First-principles data

formula & symmetry & method & heat capacity per unit mass at constant volume and 298 K [J/g·K] \\
\hline
VYO3 & #62 & r²SCAN+U & 0.510 \\
hexagonal SmPO4 & - & DFT (r2SCAN) & 0.409 \\
AgCrZrS4 & P2/m & DFT (r2SCAN) & 0.419 \\
CaSb4Te7 & #164 & r²SCAN+rVV10 & 0.206 \\
NiC4N6 & #136 & DFT (r2SCAN) & 0.900 \\
Sr2V2O7 & C2/m & DFT (r2SCAN) & 0.533 \\
alpha-CaF2 & - & DFT (r2SCAN) & 0.835 \\
Sc2Zr5O13 & R3 & DFT (r2SCAN) & 0.502 \\
CuN2O6 & #2 & r²SCAN+rVV10 & 0.728 \\
MgHgSi2P4 & I-4 & DFT (r2SCAN) & 0.414 \\
MnBa2Si2O7 & #113 & r²SCAN+U & 0.436 \\
Gd2TeS2 & #164 & r²SCAN+rVV10 & 0.232 \\
CoCaP2O7 & #2 & r²SCAN+U & 0.664 \\
Rb4MgF6 & R-3c & DFT (r2SCAN) & 0.524 \\
Ba2CaF6 & Immm & DFT (r2SCAN) & 0.480 \\
Rb2CuTaSe4 & Fddd & r²SCAN+rVV10 & 0.262 \\
TcK2F6 & #164 & DFT (r2SCAN) & 0.666 \\
NbNd2KO6 & #12 & DFT (r2SCAN) & 0.388 \\
Mn5MgSe6 & #12 & DFT (r2SCAN) & 0.373 \\
cubic perovskite NiRbF3 & - & r²SCAN+U & 0.553 \\
SnHfNi2O6 & #146 & r²SCAN+U & 0.377 \\
La2TeO6 & P212121 & DFT (r2SCAN) & 0.350 \\
PtBa5Se4 & #139 & r²SCAN+rVV10 & 0.204 \\
SnCd2SiP4 & #82 & DFT (r2SCAN) & 0.354 \\